Calculated properties

Mn₅B₃ [I4/mcm, no. 140]; r2SCAN; bulk modulus 192 GPa
Pd₂PtTe₆ [C2/m, no. 12]; r2SCAN+rVV10; ρλ along the worst axis 33.8 ×10⁻¹⁶ Ω m²
Sr₂Pd₃PtSn₄ [P4̄m2, no. 115]; r2SCAN; lightness in the CIE L*a*b* color space 83; redness (a*) -1; CIELAB b* (+ yellow, − blue) 17; CIELAB chroma 17
La8Ni2Ir [C2/m]; r2SCAN; formation energy per atom -0.27 eV/atom
K₂YbCdAs₂ [P4̄m2, no. 115]; r2SCAN+rVV10; slope of Eg versus pressure 34.9 meV/GPa; calculated hydrostatic deformation potential of the gap (dE_g/dlnV) -1.06 eV; calculated volume deformation potential of the minimum direct band gap -1.15 eV; bulk modulus −V(∂P/∂V) 30.2 GPa
La4AsNSe2 [P2/m]; r2SCAN+rVV10; ε″ (interband, 0.5 eV) 32; ε″ (interband, 0.75 eV) 13; ε″ (interband, 1 eV) 8.2; ε″ (interband, 1.25 eV) 6.0; ε″ (interband, 1.5 eV) 2.9; ε″ (interband, 2 eV) 1.2
BaZn₂F₆ [P3̄1m, no. 162]; r2SCAN; Ba-site Vzz -5.91 ×10²¹ V/m²; electric field gradient asymmetry η at the barium nucleus 0.00; size of the Ba NMR quadrupolar coupling CQ 33.7 MHz; highest nuclear quadrupole resonance frequency of barium 16.9 MHz; Zn-site Vzz 0.26 ×10²¹ V/m²; electric field gradient asymmetry η at the zinc nucleus 0.00
Ba₃GeO [I4/mcm, no. 140]; r2SCAN+rVV10 shifted to the HSE06 gap; long-wavelength refractive index 4.23; ε_inf 17.9; n(589 nm) 3.32; birefringence Δn at long wavelengths 0.659; birefringence (λ = 589 nm) 0.049; E_onset (direct absorption, α = 1/μm) 0.33 eV